DFT results

compound, symmetry, theory, remark, formation energy [eV per atom]
Be3S3Se2Zn2, R3m, HSE06, doubtful: it includes the strain energy of another functional's geometry, -0.93
Ti3W, Amm2, PBEsol, -, 0.03
SSe5Zn6, P31m, LDA, doubtful: it includes the strain energy of another functional's geometry, -0.69
BrILa2S2, Pmm2, MACE-MPA-0+D3(BJ) (machine-learned potential), doubtful: it relaxed to a cell whose proportions differ from the given one's by over 8%, -2.19
W2IrPt, I4/mmm, SCAN, doubtful: it includes the strain energy of another functional's geometry, -0.32
Be2LiNaSb2, P-3m1, PET-OMat-S (machine-learned potential), -, -0.19
AlTaPt2, Pmm2, HSE06, doubtful: it includes the strain energy of another functional's geometry, -0.88
Ag2Se2Sr, P-3m1, LDA, -, -0.87
Pd3Se2, R32, HSE06, -, -0.40
CdRu2Y3, P4/mmm, PET-OMat-S (machine-learned potential), -, -0.37
KLaO2, R3m, WC, doubtful: it includes the strain energy of another functional's geometry, -2.63
Cu2CoBr4, I-42m, r2SCAN, -, -0.59
antiperovskite AlLa3N, Pm-3m, r2SCAN, -, -0.92
GaS3ScTeZn, P1, PBEsol, -, -0.91
BiO4Sc, P2/c, LDA, doubtful: it includes the strain energy of another functional's geometry, -2.33
AlCaGaS2Se2, P2_1, HSE06, -, -1.27